Simulation summary

SnZn<sub>2</sub>SiSbAs<sub>3</sub> (P1, triclinic) was studied in r²SCAN+SOC, where its formation energy equals -0.20 eV atom⁻¹.
Ti<sub>2</sub>MgC (R-3m, rhombohedral) was studied in r²SCAN, where its formation energy equals -0.59 eV atom⁻¹.
PbGeSi<sub>6</sub> (Amm2, orthorhombic) was studied in LDA (remark: doubtful: it includes the strain energy of another functional's geometry), where its formation energy equals 0.17 eV atom⁻¹.
Se<sub>2</sub>Te (C2, monoclinic) was studied in rVV10 (remark: doubtful: it relaxed to a cell whose proportions differ from the given one's by over 8%), where its formation energy equals -0.02 eV atom⁻¹.
Within WC, SnCdK<sub>2</sub>S<sub>3</sub>Se (Cm, monoclinic) (remark: doubtful: it includes the strain energy of another functional's geometry) is found to have a formation energy of -0.84 eV atom⁻¹.
CsLiTeBr5Cl (P1) was studied in LAK (remark: doubtful: it includes the strain energy of another functional's geometry), where its formation energy equals -1.26 eV atom⁻¹.
Zr<sub>4</sub>C<sub>2</sub>AsSe (P-6m2, hexagonal) was studied in HSE06 (remark: doubtful: it includes the strain energy of another functional's geometry), where its formation energy equals -1.28 eV atom⁻¹.
Within GGA-PBEsol, MgRbH<sub>3</sub> (R-3m, rhombohedral) is found to have a formation energy of -0.27 eV atom⁻¹.